formula, space group, system, theory, remark, weakest principal silicon-29 hyperfine coupling [MHz], ²⁹Si A-tensor principal component of second-largest magnitude [MHz], largest-magnitude principal value of the ²⁹Si hyperfine tensor [MHz]
diamond cubic Si, Fd-3m, "interstitial Pt, charge +1, spin 1/2, about C2h symmetry, nucleus: Si with 4 Si at 2.36 to 2.37 Å, 5.96 Å from the atom with the most spin, mean of 4 alike", HSE, probably depends on the cell's size; the isotropic part lacks core polarization, -0.27, -0.47, -6.70